Relaxed structures from a DFT study of Si on P's site at the perfect screw dislocation in InP (F-43m)

They can include metastable forms and reference structures, such as a clean host or a free molecule. Learned potentials proposed many of the starting structures, and made any amorphous part.

The defect in the dipole's cell (In288P287Si, charge -1), relaxed in r2SCAN:
576
Lattice="22.1075 -20.4519 2.0873 21.4886 20.4519 -2.0897 0 0 16.707" pbc="T T T"
In 31.32 10.641 -1.021
P 14.399 9.718 -0.793
P 28.895 9.848 -0.795
In 14.392 7.164 -0.703
P 26.49 6.433 -0.605
P 21.649 9.805 -0.568
In 16.804 10.591 -0.635
In 24.058 10.679 -0.611
P 16.805 13.146 -0.601
In 26.461 14.11 -0.637
P 19.252 6.375 -0.542
In 21.659 7.248 -0.521
P 24.051 13.237 -0.539
In 19.206 14.023 -0.509
In 19.283 3.822 -0.382
P 19.192 16.576 -0.345
In 21.587 17.462 -0.323
In 42.373 0.418 0.028
P 21.499 20.008 -0.023
In 6.023 0.499 0.108
In 31.246 0.541 0.205
P 26.761 -3.788 0.389
In 14.698 -3.076 0.41
P 5.918 3.037 0.416
In 29.198 -2.911 0.535
In 37.406 3.744 0.454
P 35.008 2.823 0.639
P 12.347 -4.048 0.737
In 8.327 3.851 0.678
In 12.285 -6.566 0.819
P 8.33 6.415 0.782
P 31.635 -7.246 0.853
In 32.552 7.226 0.924
P 10.75 9.771 1.02
P 32.551 9.79 1.031
In 10.749 7.212 1.131
P 9.837 -7.25 1.185
In 34.02 -6.366 1.228
P 34.015 -3.783 1.334
In 30.124 3.958 1.325
P 30.114 6.495 1.253
In 13.169 10.593 1.251
In 27.693 10.701 1.326
P 13.232 2.887 1.378
P 15.617 6.335 1.421
P 27.696 13.265 1.415
P 11.15 -0.615 1.519
In 18.026 7.202 1.53
In 25.282 7.282 1.489
P 18.02 9.759 1.469
P 25.279 9.842 1.464
In 20.426 10.633 1.522
In 15.574 14.002 1.47
P 4.945 -3.783 1.645
In 36.437 -3.042 1.625
In 7.342 -2.876 1.565
P 27.737 3.023 1.626
In 15.629 3.778 1.583
P 22.875 6.406 1.572
P 20.418 13.189 1.578
In 22.823 14.064 1.569
P 20.496 2.965 1.736
In 22.898 3.847 1.728
P 22.793 16.617 1.747
P 36.253 -0.492 1.985
In 13.46 0.38 2.001
In 27.711 0.454 1.97
P 18.201 -0.468 2.109
P 25.334 -0.418 2.057
In 20.596 0.419 2.057
In 38.684 0.382 2.092
In 2.386 0.458 2.084
P 7.238 -0.355 2.174
P 20.807 -17.486 2.407
In 23.206 -16.599 2.413
P 23.099 -3.836 2.383
In 18.282 -3.017 2.382
In 25.511 -2.96 2.432
P 15.882 -3.896 2.524
P 38.649 2.923 2.508
In 4.719 3.879 2.522
P 23.179 -14.047 2.564
In 18.327 -13.263 2.607
In 25.587 -13.177 2.643
In 20.735 -9.824 2.613
P 20.726 -7.267 2.556
In 23.136 -6.389 2.563
P 15.917 -14.14 2.713
P 18.326 -10.702 2.668
P 25.584 -10.622 2.669
P 28.011 -7.193 2.713
In 15.894 -6.451 2.664
Si 30.462 -3.734 2.692
In 11.037 -3.02 2.696
In 27.991 -9.736 2.81
P 9.554 3.123 2.839
In 33.782 3.765 2.838
In 13.485 -9.859 2.887
P 13.489 -7.304 2.922
In 30.44 -6.295 2.896
P 33.782 6.339 2.955
In 9.486 0.588 3.089
In 31.271 0.57 3.166
In 31.33 10.667 3.157
P 35.281 -7.306 3.301
In 8.627 -6.332 3.318
P 11.986 6.342 3.272
P 31.349 3.117 3.387
In 11.99 3.774 3.391
In 28.904 7.292 3.385
P 14.382 9.76 3.386
P 28.907 9.853 3.392
P 8.664 -3.758 3.516
In 32.799 -3.031 3.541
In 14.394 7.199 3.476
In 16.796 10.607 3.541
In 26.459 14.099 3.533
P 19.244 6.356 3.635
P 26.495 6.442 3.573
P 21.646 9.795 3.607
In 24.054 10.669 3.565
P 16.789 13.165 3.572
P 24.05 13.226 3.635
P 37.684 -3.895 3.697
P 16.854 2.917 3.718
In 26.52 3.883 3.701
In 21.651 7.236 3.653
In 19.195 14.034 3.67
In 40.078 -3.018 3.838
In 3.704 -2.949 3.779
P 24.119 3.004 3.829
In 19.263 3.798 3.797
P 19.169 16.59 3.837
In 21.568 17.473 3.859
P 39.999 -0.468 4.113
P 29.009 -0.34 4.058
In 16.896 0.38 4.133
In 24.19 0.455 4.137
P 14.456 -0.49 4.247
P 3.536 -0.415 4.164
P 21.809 -0.442 4.158
In 35.255 0.386 4.235
In 42.389 0.421 4.164
In 5.907 0.457 4.249
P 21.463 20.02 4.166
P 24.426 -17.449 4.482
In 19.568 -16.651 4.517
P 19.496 -3.874 4.478
In 21.897 -2.99 4.454
In 19.521 -6.427 4.642
P 26.703 -3.776 4.594
In 14.633 -3.035 4.585
In 29.121 -2.896 4.638
P 5.944 3.019 4.595
In 37.429 3.783 4.65
P 19.552 -14.092 4.679
P 26.802 -14.02 4.737
In 21.959 -13.211 4.659
P 21.954 -10.653 4.704
In 24.366 -9.775 4.742
P 17.116 -7.303 4.737
P 24.362 -7.218 4.671
P 32.964 -0.604 4.731
In 14.709 -13.285 4.838
In 17.119 -9.859 4.771
In 26.778 -6.332 4.756
In 29.211 -13.165 4.924
P 14.714 -10.729 4.93
P 29.21 -10.615 4.915
P 12.193 -3.779 4.886
P 35.036 2.9 4.854
In 8.327 3.965 4.901
P 31.638 -7.267 5.037
In 12.23 -6.373 4.988
P 8.317 6.496 4.973
In 32.544 7.21 5.091
In 31.635 -9.809 5.16
P 10.757 9.78 5.204
P 32.547 9.778 5.201
In 10.758 7.224 5.31
P 9.832 -7.216 5.366
In 34.072 -6.555 5.403
P 30.126 6.419 5.44
P 34.157 -4.036 5.486
In 30.125 3.848 5.543
In 13.172 10.597 5.469
In 27.68 10.702 5.499
P 13.214 2.824 5.589
P 15.61 6.313 5.59
P 18.018 9.755 5.636
P 25.273 9.834 5.642
P 27.677 13.258 5.596
In 7.366 -2.922 5.715
P 22.87 6.406 5.748
In 18.019 7.194 5.703
In 25.277 7.274 5.668
In 20.426 10.631 5.694
P 20.423 13.191 5.746
In 15.578 13.992 5.667
In 22.83 14.07 5.74
P 4.954 -3.799 5.814
In 36.497 -3.076 5.815
P 27.71 3.055 5.814
In 15.615 3.748 5.768
P 20.498 2.965 5.908
In 22.9 3.85 5.898
P 22.808 16.626 5.911
In 9.461 0.552 6.04
In 27.817 0.511 6.119
P 18.194 -0.481 6.204
P 36.573 -0.534 6.186
P 25.415 -0.39 6.243
In 20.578 0.416 6.195
P 7.122 -0.416 6.301
In 38.9 0.401 6.273
In 2.368 0.458 6.297
In 13.356 0.342 6.433
In 18.266 -3.025 6.539
P 20.805 -17.487 6.576
In 23.204 -16.603 6.583
P 23.095 -3.825 6.582
In 25.497 -2.932 6.638
P 23.184 -14.047 6.738
P 20.733 -7.258 6.741
In 23.144 -6.381 6.743
P 15.87 -3.911 6.655
P 38.689 2.93 6.681
In 4.714 3.88 6.672
In 18.337 -13.245 6.787
In 25.591 -13.17 6.82
P 25.585 -10.615 6.843
In 20.741 -9.815 6.794
In 15.889 -6.466 6.823
P 15.93 -14.111 6.906
P 18.332 -10.687 6.853
P 27.992 -7.197 6.882
P 30.409 -3.794 6.865
In 13.479 -9.867 7.022
In 28 -9.752 6.978
P 13.476 -7.309 7.018
P 32.959 -0.611 6.986
P 9.543 2.985 6.968
In 33.741 3.777 7.038
In 30.415 -6.348 7.061
In 11.042 -3.13 7.127
P 33.767 6.347 7.138
In 31.321 10.642 7.333
In 32.835 -3.137 7.447
P 11.973 6.333 7.445
In 8.606 -6.353 7.51
In 11.942 3.77 7.544
In 28.894 7.296 7.532
P 35.277 -7.301 7.557
P 11.151 -0.615 7.609
P 31.341 2.99 7.61
P 14.402 9.717 7.559
P 28.895 9.849 7.559
P 8.613 -3.795 7.729
In 14.394 7.163 7.65
In 16.806 10.59 7.718
In 24.058 10.679 7.741
In 26.461 14.11 7.716
P 19.252 6.374 7.81
P 26.489 6.438 7.753
In 21.659 7.248 7.831
P 21.65 9.805 7.784
P 16.807 13.146 7.751
P 24.051 13.238 7.813
In 19.208 14.023 7.844
P 37.676 -3.906 7.923
In 3.72 -2.935 7.946
P 16.886 2.931 7.899
In 26.507 3.882 7.909
In 40.067 -3.023 8.037
P 24.104 3.007 8.008
In 19.283 3.822 7.97
P 19.192 16.576 8.009
In 21.587 17.463 8.03
In 35.152 0.34 8.152
P 3.623 -0.396 8.339
P 21.767 -0.433 8.325
P 28.919 -0.415 8.274
In 17.101 0.403 8.306
In 24.164 0.456 8.283
P 21.5 20.009 8.332
P 14.77 -0.537 8.398
P 39.996 -0.478 8.377
In 42.376 0.42 8.383
In 6.023 0.5 8.461
In 31.259 0.551 8.541
In 21.867 -2.981 8.634
P 24.418 -17.445 8.66
In 19.593 -16.631 8.697
P 19.466 -3.865 8.655
In 21.971 -13.205 8.833
In 19.507 -6.421 8.818
P 26.748 -3.794 8.761
In 14.698 -3.077 8.763
P 5.918 3.038 8.769
In 37.41 3.748 8.807
P 19.565 -14.079 8.855
P 26.807 -14.015 8.915
P 21.962 -10.65 8.88
In 17.105 -9.852 8.95
In 24.372 -9.776 8.921
P 17.098 -7.292 8.917
P 24.364 -7.22 8.85
In 26.777 -6.348 8.943
In 29.17 -2.927 8.868
In 14.695 -13.262 9.019
P 35.012 2.829 8.993
In 8.327 3.851 9.031
In 29.209 -13.14 9.133
P 14.688 -10.696 9.107
P 29.215 -10.588 9.104
P 12.346 -4.049 9.09
P 8.33 6.417 9.135
P 31.634 -7.22 9.214
In 12.285 -6.567 9.172
In 31.645 -9.784 9.335
In 32.552 7.226 9.277
P 10.752 9.773 9.373
P 32.55 9.79 9.385
P 9.837 -7.25 9.538
In 10.749 7.211 9.485
In 34.029 -6.372 9.59
P 30.113 6.496 9.607
In 13.175 10.586 9.605
P 33.993 -3.779 9.694
P 13.233 2.884 9.731
In 30.123 3.961 9.679
In 27.692 10.702 9.679
P 15.619 6.333 9.774
In 25.28 7.288 9.845
P 18.022 9.758 9.821
P 25.278 9.846 9.819
P 27.696 13.266 9.768
In 15.582 13.998 9.824
In 7.343 -2.876 9.917
P 11.15 -0.615 9.871
In 15.63 3.776 9.936
P 22.874 6.409 9.927
In 18.027 7.201 9.883
In 20.429 10.632 9.875
P 20.42 13.188 9.93
In 22.825 14.064 9.922
P 4.946 -3.783 9.997
In 36.429 -3.037 9.992
P 27.738 3.02 9.982
P 20.493 2.967 10.09
In 22.894 3.851 10.083
P 22.797 16.617 10.098
P 36.256 -0.489 10.338
In 27.707 0.452 10.325
P 25.33 -0.415 10.413
In 13.46 0.378 10.354
In 20.591 0.422 10.413
In 38.69 0.383 10.447
In 2.386 0.459 10.438
P 18.198 -0.467 10.463
P 7.238 -0.355 10.527
P 23.096 -3.835 10.741
In 18.276 -3.016 10.739
P 20.81 -17.484 10.761
In 23.209 -16.596 10.767
In 25.502 -2.953 10.798
P 23.184 -14.041 10.918
P 20.727 -7.266 10.91
In 23.136 -6.388 10.918
P 15.878 -3.896 10.878
P 38.65 2.923 10.861
In 4.719 3.881 10.876
In 18.329 -13.261 10.96
In 25.592 -13.17 10.997
P 18.327 -10.7 11.022
P 25.592 -10.611 11.023
In 20.737 -9.823 10.966
In 15.893 -6.451 11.018
In 11.037 -3.021 11.049
P 15.919 -14.137 11.067
P 28.005 -7.174 11.071
P 30.462 -3.756 11.063
In 13.485 -9.859 11.241
In 28.002 -9.732 11.165
P 9.554 3.122 11.191
In 33.783 3.766 11.189
P 13.488 -7.304 11.276
In 30.432 -6.328 11.26
P 33.782 6.338 11.31
In 9.486 0.588 11.442
In 31.279 0.581 11.49
In 31.329 10.668 11.511
P 11.988 6.338 11.622
P 35.288 -7.312 11.656
In 8.627 -6.332 11.671
P 31.348 3.12 11.741
In 11.991 3.77 11.743
In 28.903 7.293 11.739
P 14.386 9.756 11.739
P 28.906 9.853 11.746
In 14.396 7.195 11.829
P 8.663 -3.757 11.869
In 32.834 -3.025 11.886
P 26.493 6.442 11.925
In 16.799 10.604 11.893
In 24.054 10.671 11.92
P 16.794 13.161 11.925
In 26.459 14.099 11.887
P 19.243 6.357 11.989
In 21.65 7.238 12.008
P 21.646 9.796 11.962
P 24.051 13.228 11.99
In 19.2 14.032 12.022
P 37.683 -3.898 12.052
In 3.706 -2.948 12.131
P 16.853 2.917 12.073
In 26.517 3.884 12.052
In 40.079 -3.019 12.192
P 24.116 3.006 12.182
In 19.262 3.8 12.152
P 19.177 16.588 12.185
In 21.574 17.473 12.21
P 29.029 -0.358 12.4
P 39.998 -0.469 12.469
P 3.537 -0.415 12.518
P 21.805 -0.441 12.51
In 16.894 0.381 12.489
In 42.389 0.42 12.519
In 24.185 0.458 12.494
P 21.464 20.019 12.52
P 14.455 -0.491 12.601
In 35.251 0.374 12.585
In 5.908 0.457 12.602
P 24.427 -17.448 12.836
P 19.493 -3.874 12.832
In 21.892 -2.988 12.811
In 19.57 -16.65 12.871
P 26.739 -3.779 12.932
In 14.631 -3.035 12.94
P 5.944 3.018 12.948
P 19.553 -14.091 13.033
In 21.961 -13.21 13.013
P 24.362 -7.216 13.026
In 19.52 -6.427 12.996
In 29.146 -2.883 13.018
In 37.423 3.774 13.003
P 26.803 -14.018 13.091
P 21.957 -10.651 13.057
In 17.119 -9.859 13.124
In 24.369 -9.774 13.098
P 17.115 -7.304 13.091
In 26.775 -6.337 13.13
P 32.942 -0.617 13.067
In 14.709 -13.286 13.192
P 12.191 -3.779 13.24
P 35.027 2.887 13.205
In 29.212 -13.165 13.278
P 14.714 -10.73 13.283
P 29.21 -10.612 13.271
In 12.23 -6.373 13.342
In 8.327 3.964 13.253
P 8.317 6.494 13.326
P 31.636 -7.25 13.394
In 32.543 7.209 13.445
In 31.633 -9.806 13.508
P 10.758 9.775 13.546
P 32.546 9.777 13.554
P 9.832 -7.216 13.72
In 10.758 7.22 13.656
In 34.083 -6.566 13.759
P 34.146 -4.049 13.844
P 30.125 6.417 13.793
In 13.173 10.592 13.82
P 13.214 2.824 13.943
In 30.124 3.847 13.901
P 15.609 6.313 13.945
In 27.68 10.702 13.853
P 27.677 13.258 13.95
In 25.276 7.274 14.021
P 18.018 9.755 13.991
P 25.272 9.834 13.996
In 20.426 10.631 14.049
In 15.581 13.989 14.017
In 7.366 -2.922 14.069
In 15.614 3.748 14.123
P 22.869 6.406 14.102
In 18.018 7.194 14.058
P 20.423 13.19 14.101
In 22.83 14.07 14.094
P 4.954 -3.799 14.167
In 36.495 -3.082 14.168
P 27.711 3.045 14.156
P 20.497 2.965 14.262
In 22.899 3.851 14.253
P 22.809 16.626 14.265
In 9.462 0.552 14.394
P 36.563 -0.54 14.54
In 27.822 0.505 14.468
P 18.193 -0.481 14.559
P 25.418 -0.396 14.587
In 20.578 0.417 14.55
In 38.893 0.396 14.628
P 7.122 -0.416 14.654
In 2.369 0.456 14.65
In 13.355 0.343 14.787
P 20.804 -17.487 14.93
In 23.203 -16.603 14.937
P 23.11 -3.825 14.924
In 18.266 -3.025 14.894
P 15.869 -3.911 15.009
In 25.517 -2.938 14.988
P 38.684 2.925 15.035
In 4.713 3.877 15.026
P 23.184 -14.048 15.092
In 18.335 -13.249 15.14
In 20.741 -9.816 15.147
P 20.733 -7.258 15.094
In 23.144 -6.38 15.101
In 25.591 -13.171 15.175
P 18.331 -10.69 15.206
P 25.585 -10.616 15.198
P 27.992 -7.2 15.245
In 15.889 -6.466 15.177
P 30.401 -3.788 15.182
P 15.927 -14.117 15.259
In 28 -9.755 15.34
P 32.939 -0.62 15.331
P 9.543 2.985 15.322
In 13.479 -9.868 15.376
P 13.475 -7.309 15.371
In 30.411 -6.344 15.43
In 33.734 3.773 15.394
In 11.041 -3.13 15.482
P 33.766 6.344 15.491
In 32.833 -3.142 15.813
P 11.971 6.335 15.797
P 35.28 -7.308 15.912
In 8.605 -6.353 15.864
In 11.941 3.772 15.897
In 28.894 7.294 15.885
P 11.151 -0.615 15.964
P 31.339 2.982 15.963
P 8.613 -3.794 16.084
P 37.69 -3.911 16.266
In 3.721 -2.935 16.3
P 16.886 2.932 16.254
In 26.511 3.874 16.257
In 40.076 -3.025 16.384
P 24.106 3.002 16.358
In 35.139 0.331 16.507
P 28.906 -0.41 16.611
In 24.171 0.45 16.635
P 39.993 -0.481 16.729
P 3.623 -0.397 16.693
P 21.771 -0.436 16.676
In 17.102 0.404 16.66
P 14.77 -0.535 16.752
P 24.417 -17.447 17.014
P 19.473 -3.866 17.004
In 21.878 -2.984 16.98
In 19.589 -16.634 17.051
P 19.562 -14.082 17.209
In 21.968 -13.207 17.187
P 21.961 -10.652 17.233
P 24.365 -7.221 17.203
In 19.508 -6.422 17.172
P 26.805 -14.019 17.268
In 17.105 -9.853 17.303
In 24.37 -9.776 17.277
P 17.098 -7.292 17.27
In 26.78 -6.34 17.31
In 14.694 -13.264 17.373
In 29.208 -13.145 17.487
P 14.688 -10.698 17.46
P 29.214 -10.596 17.46
In 31.647 -9.795 17.679
